{"compound": "gas-phase protonolysis TS for VOCl3 + CH3OH → VO(CH3O)Cl2 + HCl", "system": "S = 0 pathway", "method": "ωB97X-D3(BJ)", "magnitude of ν_imag [cm⁻¹]": 747, "Σq_Hirshfeld (atoms of reactant 1) [e]": -0.09}
{"compound": "transition state of the gas-phase ligand exchange Mo(CH2CHCH2)Cp(CO)2 + AlH(CH3)2 → MoHCp(CO)2 + Al(CH2CHCH2)(CH3)2", "system": "step 2 of the 2-step path with 2S+1 = 1", "method": "ωB97X-D3(BJ)", "magnitude of ν_imag [cm⁻¹]": 145, "Mo···Al separation in the additional bonding contact between the reactants [angstrom]": 2.85, "Mayer bond order of the extra molybdenum–aluminum bond connecting the two reactant fragments": 0.25, "Σq_Hirshfeld (atoms of reactant 1) [e]": 0.12}
{"compound": "transition state for the oxidative addition reaction RhH(PF3)3 + HCl → RhH2Cl(PF3)3 in the gas phase", "system": "S = 0 pathway", "method": "ωB97X-D3(BJ)", "magnitude of ν_imag [cm⁻¹]": 794, "Σq_Hirshfeld (atoms of reactant 1) [e]": 0.13}
{"compound": "gas-phase protonolysis TS for MoCl2F2 + HF → MoClF3 + HCl", "system": "on the S = 1 surface", "method": "ωB97X-D3(BJ)", "magnitude of ν_imag [cm⁻¹]": 112, "Σq_Hirshfeld (atoms of reactant 1) [e]": -0.07, "sum of atomic spin populations over the first reactant": 1.97}
{"compound": "gas-phase protonolysis TS for Mo(CH2CHCH2)4 + HCOOH → Mo(CH2CHCH2)3(HCOO) + CH3CHCH2", "system": "S = 0 pathway", "method": "ωB97X-D3(BJ)", "magnitude of ν_imag [cm⁻¹]": 1346, "Σq_Hirshfeld (atoms of reactant 1) [e]": 0.05}
{"compound": "the transition state of the gas-phase protolysis Al(CH3)2Cl + H2O2 → Al(CH3)(OOH)Cl + CH4", "system": "singlet path", "method": "ωB97X-D3(BJ)", "magnitude of ν_imag [cm⁻¹]": 1196, "Al···H separation in the additional bonding contact between the reactants [angstrom]": 1.81, "Mayer bond order of the extra aluminum–hydrogen bond connecting the two reactant fragments": 0.14, "Σq_Hirshfeld (atoms of reactant 1) [e]": -0.02}
{"compound": "the transition state of the gas-phase ligand exchange Cu(dmap)2 + SiH2I2 → Cu(dmap)I + SiH2IOCH(CH2N(CH3)2)(CH3)", "system": "doublet path; dmap: 1-dimethylamino-2-propoxide", "method": "ωB97X-D3(BJ)", "magnitude of ν_imag [cm⁻¹]": 75, "Σq_Hirshfeld (atoms of reactant 1) [e]": 0.33, "sum of atomic spin populations over the first reactant": 0.97}
{"compound": "gas-phase protonolysis TS for BCl2F + HF → BClF2 + HCl", "system": "S = 0 pathway", "method": "ωB97X-D3(BJ)", "magnitude of ν_imag [cm⁻¹]": 937, "Σq_Hirshfeld (atoms of reactant 1) [e]": -0.10}
{"compound": "abstraction saddle point of the gas-phase reaction Ga(C2H5)3 + CH3 → Ga(C2H4)(C2H5)2 + CH4", "system": "doublet-state reaction", "method": "ωB97X-D3(BJ)", "magnitude of ν_imag [cm⁻¹]": 1747, "Σq_Hirshfeld (atoms of reactant 1) [e]": 0.00, "sum of atomic spin populations over the first reactant": 0.50}
{"compound": "the transition state of the gas-phase oxidative addition Ru(Me-amd)2(CO) + CH3OH → RuH(Me-amd)2(CH3O)(CO)", "system": "singlet path; Me-amd: N,N'-dimethylacetamidinate", "method": "ωB97X-D3(BJ)", "magnitude of ν_imag [cm⁻¹]": 512, "Σq_Hirshfeld (atoms of reactant 1) [e]": 0.26}
{"compound": "the transition state of the gas-phase ligand exchange Ti(CH3)Cl3 + Al(N(CH3)2)3 → Ti(N(CH3)2)Cl3 + Al(N(CH3)2)2(CH3)", "system": "singlet path", "method": "ωB97X-D3(BJ)", "magnitude of ν_imag [cm⁻¹]": 112, "Cl···Al separation in the additional bonding contact between the reactants [angstrom]": 2.68, "Mayer bond order of the extra chlorine–aluminum bond connecting the two reactant fragments": 0.30, "Σq_Hirshfeld (atoms of reactant 1) [e]": -0.11}
{"compound": "gas-phase protonolysis TS for SiHF2N(CH3)2 + HF → SiF3N(CH3)2 + H2", "system": "S = 0 pathway", "method": "ωB97X-D3(BJ)", "magnitude of ν_imag [cm⁻¹]": 969, "Si···H separation in the additional bonding contact between the reactants [angstrom]": 1.78, "Mayer bond order of the extra silicon–hydrogen bond connecting the two reactant fragments": 0.20, "Σq_Hirshfeld (atoms of reactant 1) [e]": 0.04}
{"compound": "first transition state in the aqueous cleavage of the Zn-O bond of Zn(OH)(H2O)2-OZn(OH)(H2O)2 (a cluster model of an oxide of In, Ga, Zn or Sn, such as IGZO or ITO) by HF with H3O⁺", "system": "3 further explicit waters, etchant at 1 mol/L, its parts already together, a path on which the metal first binds the new group; at this point: Zn-F forms", "method": "B3LYP-D4/C-PCM", "magnitude of the imaginary frequency ν‡ [cm⁻¹]": 101}
{"compound": "transition state of the gas-phase abstraction Ni(EtCp)2 + F → Ni(cyclo[C(CHCH3)CHCHCHCH])(EtCp) + HF", "system": "doublet-state reaction", "method": "ωB97X-D3(BJ)", "magnitude of ν_imag [cm⁻¹]": 387, "Σq_Hirshfeld (atoms of reactant 1) [e]": 0.46, "sum of atomic spin populations over the first reactant": 1.03}
{"compound": "gas-phase ligand-exchange TS for SnH2Cl2 + AlH3 → SnH3Cl + AlH2Cl", "system": "S = 0 pathway", "method": "ωB97X-D3(BJ)", "magnitude of ν_imag [cm⁻¹]": 163, "Sn···Al separation in the additional bonding contact between the reactants [angstrom]": 3.10, "Mayer bond order of the extra tin–aluminum bond connecting the two reactant fragments": 0.18, "Σq_Hirshfeld (atoms of reactant 1) [e]": 0.06}
{"compound": "gas-phase ligand-exchange TS for RhF6 + SiCl4 → RhClF5 + SiCl3F", "system": "quartet path, step 1 of 2", "method": "ωB97X-D3(BJ)", "magnitude of ν_imag [cm⁻¹]": 40, "F···Si separation in the additional bonding contact between the reactants [angstrom]": 1.84, "Mayer bond order of the extra fluorine–silicon bond connecting the two reactant fragments": 0.60, "Σq_Hirshfeld (atoms of reactant 1) [e]": -0.05, "sum of atomic spin populations over the first reactant": 1.99}
{"compound": "gas-phase ligand-exchange TS for ReF6 + AlCl3 → ReClF5 + AlCl2F", "system": "doublet (S = 1/2) path, step 2 of 2", "method": "ωB97X-D3(BJ)", "magnitude of ν_imag [cm⁻¹]": 76, "Σq_Hirshfeld (atoms of reactant 1) [e]": -0.05, "sum of atomic spin populations over the first reactant": 0.97}
{"compound": "transition state of the gas-phase abstraction Rh(C2H4)2(acac) + F → Rh(CH3C(O)CHC(CH2)O)(C2H4)2 + HF", "system": "doublet path; acac: acetylacetonate", "method": "ωB97X-D3(BJ)", "magnitude of ν_imag [cm⁻¹]": 1026, "Rh···F separation in the additional bonding contact between the reactants [angstrom]": 2.33, "Mayer bond order of the extra rhodium–fluorine bond connecting the two reactant fragments": 0.34, "Σq_Hirshfeld (atoms of reactant 1) [e]": 0.27, "sum of atomic spin populations over the first reactant": 0.93}
{"compound": "first transition state in cleaving the Y-O bond of an Y(OH)2(H2O)-OY(OH)2(H2O) cluster (model of Y2O3) with H2O2 in water, keeping the O-O bond of H2O2", "system": "3 further explicit waters, etchant at 1 mol/L, a path on which the metal first binds the new group; at this point: Y-O forms", "method": "B3LYP-D4/C-PCM", "magnitude of the imaginary frequency ν‡ [cm⁻¹]": 120, "bond angle between the attacking and departing groups [deg]": 87}
{"compound": "transition state of the gas-phase protolysis Sc(Me-amd)Cp2 + HCOOH → Sc(Me-amd)(HCOO)Cp + CpH", "system": "singlet path; Me-amd: N,N'-dimethylacetamidinate", "method": "ωB97X-D3(BJ)", "magnitude of ν_imag [cm⁻¹]": 1368, "Σq_Hirshfeld (atoms of reactant 1) [e]": 0.05}
{"compound": "gas-phase ligand-exchange TS for NiCl2 + GeH4 → NiHCl + GeH3Cl", "system": "on the S = 1 surface", "method": "ωB97X-D3(BJ)", "magnitude of ν_imag [cm⁻¹]": 193, "Ni···Ge separation in the additional bonding contact between the reactants [angstrom]": 2.97, "Mayer bond order of the extra nickel–germanium bond connecting the two reactant fragments": 0.20, "Σq_Hirshfeld (atoms of reactant 1) [e]": -0.10, "sum of atomic spin populations over the first reactant": 1.84}
{"compound": "the transition state of the gas-phase protolysis MoOCl4 + HBr → MoOBrCl3 + HCl", "system": "singlet path", "method": "ωB97X-D3(BJ)", "magnitude of ν_imag [cm⁻¹]": 400, "Σq_Hirshfeld (atoms of reactant 1) [e]": 0.13}
{"compound": "gas-phase protonolysis TS for SiHClF2 + HF → SiHF3 + HCl", "system": "S = 0 pathway", "method": "ωB97X-D3(BJ)", "magnitude of ν_imag [cm⁻¹]": 348, "Σq_Hirshfeld (atoms of reactant 1) [e]": -0.10}
{"compound": "gas-phase ligand-exchange TS for HfF4 + BCl3 → HfClF3 + BCl2F", "system": "step 1 of the 2-step path with 2S+1 = 1", "method": "ωB97X-D3(BJ)", "magnitude of ν_imag [cm⁻¹]": 153, "Σq_Hirshfeld (atoms of reactant 1) [e]": -0.10}